Within LAK ΔSCF on r²SCAN geometries, an In atom (with a share of the trapped electrons; neighbours O at 2.10, 2.10 and 2.38 Å; nearest metal Zn at 2.64 Å; 1.61 Å from the defect) at an O vacancy (charge 0; the missing O was bonded to 2 In and 2 Zn; nearest metals In at 1.6 Å, Zn at 1.8 Å, In at 2.3 Å, Zn at 2.5 Å and Zn at 3.4 Å) in non-crystalline In–Ga–Zn oxide with [In]:[Ga]:[Zn] = 2:1:3 (remark: not checked against measurements; a learned potential made the glass) is found to have a core-level In 3d binding-energy shift (relative to its element's mean in the defect-free film) of -0.29 eV.
the reaction Ir(MeCp)(cod)* + O* → Ir(MeCp)* + cyclo[CH(O)CH2CH2CHCHCH2CH2CH]* on Ir(111) precovered with 7.4 O per nm² (1.61 nm² cell, cod: 1,5-cyclooctadiene) was studied in harmonic transition-state theory on r²SCAN+rVV10//rev-vdW-DF2 (remark: the same calculation in rev-vdW-DF2 missed its lab check on clean surfaces' barriers; includes a transfer of charge that depends on the cell, and is probably overstated; DFT didn't follow the whole path; may be too fast, as any rise to the separated fragments isn't counted), where its log10 of the forward rate constant in s⁻¹ (200 °C, per site at unit coverages) equals -11.6, its log10 of the forward rate constant in s⁻¹ (300 °C, per site at unit coverages) equals -7.1 and its log10 of the forward rate constant in s⁻¹ (400 °C, per site at unit coverages) equals -4.0.
Within binary-encounter-Bethe (BEB) theory on G0W0 levels//ωB97X-D3(BJ), gaseous Si(SiCl3) (name: (trichlorosilyl)silicon) (remark: not checked against measurements) is found to have a total electron-impact ionization cross section at 50 eV of 16.9 Å², a total electron-impact ionization cross section at 70 eV of 17.1 Å², a total electron-impact ionization cross section at 100 eV of 16.0 Å², a total electron-impact ionization cross section at 200 eV of 11.9 Å², a total electron-impact ionization cross section at 500 eV of 6.66 Å² and a total electron-impact ionization cross section at 1000 eV of 3.95 Å².
rhombohedral germanium telluride (space group R3m) (polar rhombohedral structure, in hydrostatic tension) was studied in r2SCAN meta-GGA, where its strain energy (at 5% mean linear strain) equals 31.9 meV/atom and its strain energy (at 6% mean linear strain) equals 39.1 meV/atom.
Within r²SCAN+rVV10, an N atom (in a molecule with no bond to the surface; bonded to 2 C and Ti; accepting an H bond from N; one of 4 alike) of intact adsorbed Ti(NMe2)4 on β-Si3N4(0001) (6.0 NH2/nm², 6.0 NH/nm²) (surface coverage 0.67 nm⁻²) is found to have a bond length N-C of 1.45 Å, a bond length N-Ti of 1.92 Å, a hydrogen-bond length from H to its acceptor (accepted from N) of 2.32 Å and a height above the adsorbate-free surface's top heavy atom of 3.0 Å.
a single Si vacancy in the near-interface region of Si3N4 on (001)-oriented Si (Si side of interface 1, 5.4 Å in, site bound to 4 Si) was studied in HISS (remark: one site in one model; the same calculation in HSE06 missed its lab check), where its effective correlation energy U (charge +1) equals 0.10 eV, its effective correlation energy U (charge 0) equals 1.05 eV and its effective correlation energy U (charge -1) equals 0.31 eV.
interstitial O near the interface of amorphous HfO2 on amorphous InGaZnO4 (3.8 Å into the amorphous HfO2 from interface 1, bonded to 3 Hf at charge +2, bonded to 1 Ga + 2 Hf + 1 In at charge -2, Fermi level at the VBM of amorphous InGaZnO4, against O2 molecules) was studied in HSE06 hybrid DFT (remark: one site in one model; its depth differs with its charge; not checked against measurements), where its formation energy (charge -2) equals 4.68 eV.
Within RPBE//rev-vdW-DF2, SiCl3CH3(ads) → SiCl2CH3(ads) + Cl(ads) on tetragonal MoSi2(110) (Mo/Si termination) (remark: the saddle has no imaginary mode on a rigid slab) is found to have an activation barrier from the adsorbed reactant of 0.48 eV and an energy of the transition state relative to the gas-phase reactant of 0.25 eV.